Computed values

β-Si3N4 (space group P63/m), B on Si's site next to a vacancy of N, charge +2, on the N site with 3 Si at 1.73 Å, atom: B with 3 N at 1.47 to 1.50 Å, part of the defect by r2SCAN -> ground-state Bader charge of B 2.22 e
Pt(CH3)(CO)2* → Pt(CH3)(CO)* + CO* reaction on silicon-terminated PtSi(011) (axes b < a < c) by rev-vdW-DF2 (remark: this method missed its lab check) -> Ea from the adsorbed reactant 0.27 eV
O-precovered Ru(0001) (θ = 0.25 ML, hcp hollows, 2×2 structure), reaction H2 → H* + H* (with one H going to the surface's O), 1.01 nm² cell by rev-vdW-DF2//r2SCAN+rVV10 (remark: not checked against measurements) -> reaction energy from the separated reactants to the adsorbed products, with the surface annealed -0.34 eV
gaseous TeOF4, name: tetrafluorooxotellurium by ωB97M-V//ωB97X-D3(BJ) -> O 2p weight in the hole orbital created by vertical ionization 89 %, F 2p weight in the hole orbital created by vertical ionization 6 %, RMS radius of the orbital vacated by vertical ionization 1.1 Å
polar o-ZrO2 with 6.25% of the cations replaced by Fe and 1.56% of the O sites left vacant as compensation, stress-free, one quasi-random Zr30Fe2O63 cell by r2SCAN+rVV10 (remark: not checked against measurements) -> a-axis lattice constant 5.258 Å, lattice constant b 5.048 Å, cell parameter c 5.082 Å
clean a-InGaZnO4 slab, C atom (bonded to 3 H and N; one of 2 alike) of intact adsorbed SiH3(NMe2), coverage 0.86 per nm² by PBEsol ΔSCF on r2SCAN+rVV10 geometries (remark: not checked against measurements; one small patch, and a learned potential made the glass; at best metastable, as a reacted form is lower) -> core-level C 1s binding-energy shift (relative to C bonded to 3 H and N in gaseous SiH3(NMe2)) -0.44 eV
gas-phase reaction InH2Et → InH3 + C2H4 by transition-state theory on CCSD(T)//PBE0-D3(BJ) (remark: not checked against measurements) -> log10 of the high-pressure-limit rate constant in s⁻¹ at 200 °C -4.0, log10 of the high-pressure-limit rate constant in s⁻¹ at 300 °C -1.1, log10 of the high-pressure-limit rate constant in s⁻¹ at 400 °C 1.0
single gas-phase pair of neutral Cu and I atoms, lowest electronic state found, head-on collision, by centre-of-mass energy by scalar-relativistic MP2 (remark: not checked against measurements) -> distance of closest approach r0 at E = 1 eV 1.761 Å, distance of closest approach r0 at E = 3 eV 1.691 Å, distance of closest approach r0 at E = 10 eV 1.543 Å, distance of closest approach r0 at E = 30 eV 1.343 Å, distance of closest approach r0 at E = 100 eV 1.094 Å, distance of closest approach r0 at E = 300 eV 0.875 Å
gaseous ZnH(CF3)⁻, doublet, anion of: hydrido(trifluoromethyl)zinc by ωB97X-D3(BJ) -> net Hirshfeld charge on the Zn atom -0.17 e, net Hirshfeld charge on the H atom -0.26 e, Hirshfeld charge on the CF₃ group -0.57 e, Hirshfeld spin population on the Zn atom 0.80, Hirshfeld spin population on the H atom 0.09, spin population on CF₃ (Hirshfeld) 0.11
1L HfSe2 on 1L ZrSe2 with parallel alignment and AbC-AbC stacking order, sites lettered from the bottom, anions in capitals, strained to a common lattice by LDA (remark: not checked against measurements; rough, as the gap is nearly or fully closed) -> interlayer distance between facing atomic planes 2.828 Å, potential step (top vacuum minus bottom vacuum) 63.6 mV, in-plane rigid-layer mode frequency 18.9 cm^-1, LB mode frequency (rigid-layer approximation) 35.5 cm^-1
hexagonal GaN, Na substitutional on Ga (NaGa), charge 0, spin 1, about Cs symmetry, nucleus: Ga with 4 N at 1.87 to 1.98 Å, 3.96 Å from the atom with the most spin by r2SCAN on HSE06 geometries (remark: the isotropic part lacks core polarization; in a test radical the isotropic part was over 25% off the all-electron value) -> A_iso(⁶⁹Ga) -13.4 MHz, dipolar hyperfine coupling T(⁶⁹Ga) (A∥ = A_iso + 2T) 0.16 MHz
clean TiN(100), (1-ethyl-1,4-cyclohexadiene)(ethylbenzene)ruthenium adsorbed on a full inhibitor layer of acetylacetone (enol) (bound by Hacac → C5H7O2* + ½ H2; 3.4 per nm²), 1.78 nm² cell, gas at 10 Pa by transition-state theory on rev-vdW-DF2//r2SCAN+rVV10 (remark: not checked against measurements; with estimated vibrations) -> log10 of the equilibrium site occupancy (fraction of sites) by the intact molecule at 250 °C, neglecting reactions -10.3
gas-phase electron-impact dissociative ionization GeHFCl2 + e⁻ → H⁺ + GeFCl2 + 2e⁻ by B2GP-PLYP-D3(BJ)//ωB97X-D3(BJ) (remark: not checked against measurements) -> reaction threshold energy from thermochemistry at 0 K 16.93 eV
GaN (space group P63mc) with 1.39% O occupancy of the N sites (6.1×10²⁰ O atoms per cm³), periodic array of neutral dopants, at the undoped r2SCAN lattice, no spin-orbit coupling by r2SCAN (remark: the same calculation in HSE06 missed its lab check) -> Burstein–Moss shift ΔEBM (undoped host, rigid bands, same electron concentration) 1.088 eV, electron optical mass (pristine host, rigid-band model, same carrier concentration) 0.370 m_0, bare plasma energy for the same number of electrons in the rigid bands of the undoped host 1.51 eV
Ir(C2H4)(acac) adsorbed on the Ir(111) surface, acac: acetylacetonate by rev-vdW-DF2 -> nearest-neighbour distance from adsorbate Ir to surface Ir 2.44 Å, d_min(C–Ir), adsorbate C to surface Ir 2.15 Å, d_min(O–Ir), adsorbate O to surface Ir 2.11 Å, Ir–C bond length in the adsorbate 2.16 Å, longest intra-adsorbate C-C bond length 1.55 Å, Ir–O bond length in the adsorbate 1.94 Å
clean m-ZrO2(-111), Si atom (in Cl4Si2; bonded to 2 Cl and Si, and to O of the surface; one of 2 alike) of reacted Si2Cl6 (split into Cl4Si2 (on O and Zr) and 2 × Cl (on Zr)), coverage 0.75 per nm² by r2SCAN+rVV10 (remark: other products may be lower) -> d_min(Si–Cl) 2.03 Å, maximum bond distance r_max(Si–Cl) 2.05 Å, d_Si-Si 2.34 Å, r(Si_ads–O_surf) 1.61 Å, height above the topmost non-hydrogen atom of the adsorbate-free surface 1.7 Å